Q: What does HSE06@PBE give for ordered Ga0.5Al0.5Se0.75S0.25 [P3m1] (at 1 GPa)?
A: The calculated smallest direct gap is 2.267 eV.